First-principles data

DFT (r2SCAN) gives interstitial N paired with Cu substituting for Ru in hexagonal Ru [P6_3/mmc, hexagonal] (96-site supercell, 3.32 Å apart, sharing 3 host neighbours, N beside 6 Ru) (remark: not checked against measurements) an E_bind (> 0 attractive, < 0 repulsive) of 0.202 eV. PBEsol on rescaled r2SCAN geometries predicts that the Ti-P pair (Ti on Mo's site and P on Mo's site) in Mo [Im-3m] (108-site supercell) (remark: the same calculation in r2SCAN missed its lab check on indium's pairs in Cu and Ag) has a binding energy of the lowest-energy configuration found (positive = attractive) of 0.019 eV.